Task: estimate the a mean-field microkinetic model on RPBE//rev-vdW-DF2 (worse than guessing on published processes) result for the Ru(PF₃)₅/N₂H₄ thermal ALD process for Ru on Ru(0001) (doses: 10 Pa for 2 s then 100 Pa for 10 s, with 5 s purges) (remark: this model missed its lab check; no growth of Ru; that may be false, as this functional puts deposition too far uphill).
Answer: net Ru growth per cycle (100 °C) 0.00 atoms/nm², net Ru growth per cycle (200 °C) 0.00 atoms/nm², net Ru growth per cycle (300 °C) 0.00 atoms/nm² and net Ru growth per cycle (400 °C) 0.00 atoms/nm²

Q: What does a mean-field microkinetic model on rev-vdW-DF2 (worse than guessing on published processes) give for the RuF₅/SiH₄ thermal ALD process for RuSi on Ru/Si-terminated RuSi(110) (CsCl structure) (doses: 10 Pa for 2 s then 100 Pa for 10 s, with 5 s purges) (remark: this model missed its lab check; some by-products' volatility is assumed; saturation is unsure, as dense layers rebuild the surface; by-products leave only because the model's crowding weakens their binding; self-limited growth, off the film's composition; the amount may depend on the film's assumed reach)?
A: The net Ru growth per cycle (200 °C) is 12 atoms/nm², the net Si growth per cycle (200 °C) is 18 atoms/nm², the net Ru growth per cycle (300 °C) is 10 atoms/nm², the net Si growth per cycle (300 °C) is 15 atoms/nm², the net Ru growth per cycle (400 °C) is 20 atoms/nm² and the net Si growth per cycle (400 °C) is 30 atoms/nm².